First-principles data

| formula | symmetry | system | theory | remark | highest phonon wavenumber at q = 0 (without LO–TO splitting) [cm⁻¹] |
|---|---|---|---|---|---|
| Cs1 H1 Se1 | P21/m | - | GGA-PBEsol | without LO-TO splitting | 2290 |
| Br4 In1 K3 | I4/mmm | +1.2% biaxial strain in the (001) plane | GGA-PBEsol | without LO-TO splitting | 122 |
| Al2 Ga2 N1 P3 | C2 | - | PET-OMAD-S (machine-learned potential) | without LO-TO splitting | 620 |
| Ag2GaAlO4 | I-4 | - | PET-OMat-S+D3(BJ) (machine-learned potential) | without LO-TO splitting | 757 |
| Ir2 Rh1 V1 | P4/mmm | -2% biaxial strain in the (110) plane | BEEF-vdW | without LO-TO splitting | 234 |
| As4 In7 P2 Sb1 | R3m | - | r²SCAN | without LO-TO splitting | 318 |
| Ag2 Ni1 O4 Pt1 | P2/m | +3% uniaxial strain along [010], other dimensions held | r²SCAN | without LO-TO splitting | 672 |
| ZnSnSb2 (zinc tin antimonide) | I-42d | -3% uniaxial strain along [110], other dimensions held | GGA-PBEsol | without LO-TO splitting | 216 |